First-principles data

crystal	case	functional	remark	initial-state part of the Al 2p shift (relative to the mean line inside the amorphous Al2O3 without the defect) [eV]	final-state (screening) part of the Al 2p shift (relative to the mean line inside the amorphous Al2O3 without the defect) [eV]
Al2O3 on 4H-SiC(0001)	Al atom (bonded to 3 O at 1.80 to 1.88 Å and 1 C at 1.99 Å; 3.1 Å from the defect's centre; 0.9 Å into the amorphous Al2O3 from the interface at the C face (000-1) of 4H-SiC) at a C dangling bond (backed by three Si) (charge 0; spin moment 1 μB; 1.1 Å into the 4H-SiC from the interface at the C face (000-1) of 4H-SiC) in a stack	PBEsol ΔSCF on HSE06 geometries	atoms' shifts narrowly missed their lab check; one small model of the interface; the frozen core made Al's shifts 12% off in test molecules	0.15	-0.60